DFT results

The (110) surface of CaY2Cu (P4/mmm) (12.4 Å film) was studied in PBEsol, where its density of states within about 0.2 eV of the Fermi level equals 1.146 states/eV per atom.

TiNi3Al6 (Amm2) was studied in MACE-MPA-0 (machine-learned potential) (remark: doubtful: the cell and its end members may not have kept one structure), where its energy of mixing from Ti2Al3 and Ni2Al3 in the I4/mmm structure equals 47.01 meV/atom.

Within HSEsol, the (10-10) surface of Hf2Si (P-62m) (6.3 Å film) is found to have a work function of 4.02 eV.

MgSc7Rh2Ag6 (I4mm) was studied in PBEsol, where its volume equals 18.3 Å³ per atom.